magnesium cobalt iron oxide MgCoFeO₄ (space group P4₁22) / r2SCAN+U / pressure derivative of the band gap -1.8 meV/GPa / theoretical dE_g/d ln V 0.36 eV / theoretical hydrostatic deformation potential of the lowest direct gap (dE/d ln V) -0.09 eV / normalized volume derivative of the magnetic moment, (V/M)(dM/dV) 0.61 / bulk modulus 194 GPa
silver iron oxide AgFeO₄ (space group P1̄) / r2SCAN+U / pressure derivative of the band gap 4.9 meV/GPa / theoretical dE_g/d ln V -0.34 eV / theoretical hydrostatic deformation potential of the lowest direct gap (dE/d ln V) 0.08 eV / normalized volume derivative of the magnetic moment, (V/M)(dM/dV) 0.24 / bulk modulus 69.1 GPa
HoVO3 (space group P21/c) / r2SCAN+U (remark: 4f levels left out; 4f moments left out) / pressure derivative of the band gap -4.9 meV/GPa / theoretical dE_g/d ln V 1.00 eV / theoretical hydrostatic deformation potential of the lowest direct gap (dE/d ln V) 0.76 eV / normalized volume derivative of the magnetic moment, (V/M)(dM/dV) 0.27 / bulk modulus 203 GPa
iron oxide FeO₃ (space group C2/m) / r2SCAN+U+rVV10 / pressure derivative of the band gap -97.8 meV/GPa / theoretical dE_g/d ln V 1.27 eV / theoretical hydrostatic deformation potential of the lowest direct gap (dE/d ln V) 0.51 eV / normalized volume derivative of the magnetic moment, (V/M)(dM/dV) 0.08 / bulk modulus 13.0 GPa